DFT results

crystal; space group; system; functional; remark; result
SnSi₂Ge₃; Imm2, #44; under biaxial strain of -1.2% in the (001) plane; DFT (PBE); doubtful: the gap is so narrow that the bands may be inverted; harmonic average of the effective mass of holes over crystal directions 0.059 m_e
NaAgSe; P4/nmm, #129; -; DFT (PBEsol); -; cell volume per atom 21 Å^3/atom
InAlAs₂; Pmn2₁, #31; -; DFT (PBE); -; calculated min. direct gap 0.349 eV
TaTiW₅Mo; R3m, #160; -; PET-OMat-S (machine-learned potential); -; incompressibility 249 GPa
MgZnSe2; R3m; +1.5% biaxial strain in the (0001) plane, other dimensions held; HSE06@PBE; -; calculated min. direct gap 2.617 eV
SiGe₅N₈; Pm, #6; under biaxial strain of +3% in the (001) plane; HSE06@PBE; -; calculated min. direct gap 3.162 eV
InPO₄ (indium phosphate); P3₁21, #152; -; DFT (PBEsol); doubtful; harmonic average of the effective mass of holes over crystal directions 3.999 m_e
SnSSe; -; sheet; DFT (PBE); -; harmonic average of the effective mass of holes over crystal directions 0.384 m_e